Q: What does DFT-r2SCAN give for an interstitial P atom (P<sub>i</sub>) in Hf<sub>3</sub>Zr<sub>6</sub>O (Cmc2<sub>1</sub>, no. 36)?
A: The binding energy for single-P insertion is 1.94 eV, the ΔV on adding one P atom is 19.7 Å³ and the net spin moment change of the simulation cell after inserting one phosphorus atom is 0.00 Bohr magnetons.

Q: What does DFT-r2SCAN give for ordered AgInTe<sub>1.5</sub>S<sub>0.5</sub> (C2, no. 5)?
A: The optical dielectric constant calculated with r2SCAN is 9.02.

Q: What does r2SCAN, harmonic give for Cu<sub>2</sub>SiTe<sub>2</sub>Se (Cmc2<sub>1</sub>, no. 36)?
A: The r2SCAN frequency of the lowest optical mode at Γ (negative values denote imaginary frequencies) is 44 cm⁻¹, the highest zone-centre mode frequency from r²SCAN, neglecting LO–TO splitting is 364 cm⁻¹, the lowest r2SCAN phonon frequency at zone-boundary points q = G/2 (negative if imaginary) is 38 cm⁻¹, the largest imaginary phonon frequency (r2SCAN, given as negative, 0 if none) is 0 cm⁻¹, the highest phonon frequency calculated with r2SCAN is 379 cm⁻¹ and the mode-averaged phonon frequency ω<sub>avg</sub> from the r2SCAN meta-GGA is 156 cm⁻¹.

Task: estimate the r2SCAN+rVV10 result for CaGe<sub>3</sub> (I4/mmm, no. 139).
Answer: V/N 20.5 Å³/atom

Task: estimate the r2SCAN+rVV10 result for K<sub>2</sub>PdBr<sub>4</sub> (P4/mmm, no. 123).
Answer: K<sub>0</sub> 15 GPa

Q: What does DFT-r2SCAN give for interstitial P in Ti7SiN8 (Fm-3m) (remark: with one N atom pushed out of its site)?
A: The ΔV on adding one P atom is 23.6 Å³.

Task: estimate the DFT-r2SCAN result for the (010) surface of La2O2(O2) (C2/m) (remark: with the H2O split).
Answer: H<sub>2</sub>O adsorption energy -1.71 eV

Task: estimate the DFT-r2SCAN result for MgO<sub>2</sub> (Pa-3, no. 205).
Answer: V/N 9.4 Å³/atom